Calculated properties

Task: estimate the DFT-r2SCAN result for CuScO (P4/nmm).
Answer: density 5.46 g/cm³, energy above the convex hull of competing phases 315 meV atom⁻¹, E_coh 5.52 eV/atom and density of states at the Fermi level 0.42 per eV per atom

Task: estimate the DFT-r2SCAN result for YPdRuO5 (P21/c).
Answer: density 6.55 g/cm³, energy above the convex hull of competing phases 74 meV atom⁻¹ and E_coh 5.40 eV/atom

Measurements on BN (cubic, F-43m) find a density of 3.48 g/cm³ (theoretical full density). Measurements on BN (phase not stated) find a cohesive energy of 1299 kJ/mol, or 6.732 eV per atom (heats of formation).
Q: What does DFT-r2SCAN give for BN (P63mc)?
A: The density is 3.50 g/cm³, the energy above the convex hull of competing phases is 62 meV atom⁻¹ and the E_coh is 6.81 eV/atom.

When NbBe12 (I4/mmm) is measured, the density is 2.91 g/cm³ (tetragonal, theoretical density).
Task: estimate the DFT-r2SCAN result for NbBe12 (I4/mmm).
Answer: density 2.97 g/cm³, energy above the convex hull of competing phases -6 meV atom⁻¹, E_coh 4.16 eV/atom and density of states at the Fermi level 0.19 per eV per atom

Task: estimate the DFT-r2SCAN result for NaSmUO5 (P21/c).
Answer: density 6.97 g/cm³

Q: What does r2SCAN+rVV10 give for Sc(AsF6)F2 (P21/c)?
A: The density is 3.08 g/cm³, the energy above the convex hull of competing phases is 22 meV atom⁻¹ and the E_coh is 4.48 eV/atom.

Q: What does DFT-r2SCAN give for InTaF3 (P1)?
A: The density is 6.70 g/cm³, the energy above the convex hull of competing phases is 38 meV atom⁻¹, the E_coh is 5.07 eV/atom and the density of states at the Fermi level is 0.14 per eV per atom.

Q: What does r2SCAN+rVV10 give for La3MoAs5 (P4/nmm)?
A: The density is 6.50 g/cm³, the energy above the convex hull of competing phases is 162 meV atom⁻¹, the E_coh is 4.94 eV/atom and the density of states at the Fermi level is 0.33 per eV per atom.